Calculated properties

Formula	Symmetry	Case	Method	Remark	Result
the gas-phase dissociative ionization e⁻ + LaH(NMe2)2 → LaH(NMe2) + NMe2⁺ (rearranged) + 2 e⁻	-	-	B2GP-PLYP-D3(BJ)//ωB97X-D3(BJ)	not checked against measurements	thermochemical threshold at 0 K 9.34 eV
Pd impurity in the Σ27 (115)/[1-10] symmetrical tilt grain boundary of fcc Cu	-	one solute atom per 1.00 nm²	r2SCAN meta-GGA	only its sign was checked against measurements	Rice-Wang change in work of separation per solute atom, solute at its most stable site on either fracture surface (negative if embrittling) 0.09 eV; solute-induced change in work of separation, with the solute at its most stable site on either fracture surface 0.01 J/m^2
Pca2₁ ZrO₂ with 3.12% Y on cation sites and 1.56% H on anion sites	-	stress-free, one quasi-random Zr31YO63H cell, uniform polarization reversal with oxygen crossing the cation planes, through Pbcm	DFT-LDA	the same calculation in r2SCAN+rVV10 missed its lab check; real films switch at far lower fields	intrinsic coercive field from the maximum slope of the switching path, forward 14.1 MV/cm; backward intrinsic coercive field (maximum-slope estimate from the switching path) 14.2 MV/cm
vanadium aluminum carbide (V₂AlC)	P6₃/mmc, #194	V_C–B complex, B next to 6 V, including the vacancy's formation, B taken from α-rhombohedral B, removed C referred to the pure element	PBEsol on rescaled r2SCAN geometries	not checked against measurements	E_sol (no ZPE) 0.81 eV
a shorted capacitor of polar (Pca21) Hf0.5Zr0.5O2 (001) between RuAl(110) electrodes	-	8 cation planes thick, ordered alloy, CsCl-type RuAl strained to fit the film, abrupt single-domain model, polarization counted from cubic fluorite, with 1/2 O removed and 1/2 F added for each outermost cation at its top interface, at the bottom electrode	PBEsol on r2SCAN+rVV10 geometries	the same calculation in r2SCAN+rVV10 missed its lab check; includes any change in the interface's bonding	electron barrier change ΔΦn upon polarization switching (away from the electrode minus toward it) -0.02 eV
intermediate in the aqueous cleavage of the Si-C bond of Si(OH)2-CH2 in the ring Si(OH)2CH2(SiH2CH2)2 (a cluster model of SiC or SiCO) by HF2⁻	-	3 further explicit waters, etchant at 1 mol/L, associative path; at this point: adduct	ωB97M-V/SMD//B3LYP-D4	-	Si-C Wiberg bond order (bond to the leaving group) 0.77; IAO atomic charge at the Si centre 1.70 e; IAO charge on the leaving C -1.10 e; Si-F Wiberg bond order (new bond) 0.43
clean Co(0001)	-	surface Co atom (bonded to H and 9 Co, and to Si of the adsorbate; 0.1 Å above the adsorbate-free surface's top heavy atom; one of 2 alike) beside the adsorbed product of the step SiH3(NiPr2) → SiH3* + NiPr2*, coverage 1.19 per nm²	RPBE ΔSCF on r2SCAN+rVV10 geometries	its lab check passed, but had no case like this; its calibration, in a metal, may not carry over; the product may have lower forms; about the mean of a spin-split line	Co 2p3/2 binding energy (referenced to the Fermi level, calibrated to one measured line) 778.27 eV
gaseous ZrCl4(NH3)	-	name: amminetetrachlorozirconium	CCSD(T)//ωB97X-D3(BJ)	not checked against measurements	vertical ionisation energy (VIE) 11.17 eV; adiabatic ionization energy 10.11 eV; electron affinity at the fixed neutral geometry 0.70 eV; adiabatic electron affinity (AEA) 1.23 eV; E(neutral) − E(anion) at the anion's equilibrium geometry 1.69 eV
reactant complex of the gas-phase reaction HfCp2Cl2 + cyclo[OSiH2OSiH2OSiH2] → Hf(OSiH2OSiH2OSiH2(cyclo[CHCHCHCHCH]))CpCl2	-	singlet; second reactant: a molecular model of a siloxane ring of three Si; surface modeled: silica	PW6B95-D3(BJ)//ωB97X-D3(BJ)	not checked against measurements	enthalpy at 298 K with respect to the infinitely separated reactants -33.8 kJ/mol
an antiparallel bilayer of SnS2 on ZrS2 sliding from AbC AcB to AbC BaC stacking	-	sites lettered from the bottom, anions in capitals, strained to a common lattice	optB86b-vdW	not checked against measurements; this method probably binds layers somewhat too strongly	Eb (AbC AcB stacking) 20.92 meV/Å²; ΔE_slide out of the AbC AcB stacking configuration 21.52 meV per unit cell; sliding barrier per area out of AbC AcB stacking 1.853 meV/Å²; ΔE_slide out of the AbC BaC stacking configuration 7.92 meV per unit cell
bare Mo(110)	-	loss peak (mostly the C-H stretch of CH3 bonded to Mo and Si; the lower in wavenumber of 2 such) in the infrared difference spectrum (after less before, reacting groups only, field normal to the surface, 20 cm-1 line width) of the step F* + SiMe3* → SiMe3F (earlier: SiMe3F dissociates at its bond to F), 1.1 nm² cell	r2SCAN+rVV10	not checked against measurements; the product may have lower forms	equivalent single-line IR intensity of the bleach (peak-height basis, per cell) 1.1 km/mol
bulk crystalline MgF₂	P42/mnm	etch reaction MgF2(s) + Htfac(g) → MgF(tfac)(g) + HF(g) (tfac = trifluoroacetylacetonate)	ωB97M-V//r2SCAN+rVV10	only r2SCAN+rVV10 has a lab check's verdict	energy of the overall reaction per atom removed 3.29 eV
clean In₀.₅Ga₀.₅As(110) surface	-	Cl atom (bonded to Ga of the surface) of reacted Si2Cl6 (split into Cl5Si2 (on As) and Cl (on Ga)), coverage 0.69 per nm²	HSE06 ΔSCF on r2SCAN+rVV10 geometries	its lab check passed, but had no case like this; the alloy is an ordered stand-in; other products may be lower	EB(Cl 2p3/2) (adsorbate-free surface E_vac = 0, calibrated to one experimental line) 202.77 eV
Al_6 on TiN(111):F, with F in all sites of the next N layer	-	lowest form found, unreacted with the surface	DFT (PBEsol)	the same calculation in r2SCAN+rVV10 missed its lab check; the intact adatom is only metastable; rests on an intact structure that is metastable against reacting with the surface; an idealized termination	per-atom dissociation energy of the supported cluster into isolated adatoms 0.97 eV
4H-SiC	P6₃mc, #186	Y_Si, on the quasi-cubic site of Si, net spin 1 μB at charge 0 and 0 μB at charge -1	HSE06 hybrid DFT	such energies were too low in their lab check	vertical transition energy for radiative electron capture, initial charge state 0 1.88 eV; vertical photoionisation energy for electron release from charge state -1 2.77 eV; vertical optical emission energy, defect to valence band, charge -1 before capture 0.37 eV; vertical photoionization energy for hole emission from charge state 0 1.26 eV
a (001) superlattice of perovskite CaTiO3 and CaHfO3	-	1 and 1 cation planes in turn, stress-free, space group P21, pseudocubic axes a ≤ b	DFT-LDA	not checked against measurements	average polar shift of Ti in the a direction 0.062 angstrom; average b-axis polar displacement of titanium atoms 0.000 angstrom; average c-axis polar displacement of titanium atoms 0.000 angstrom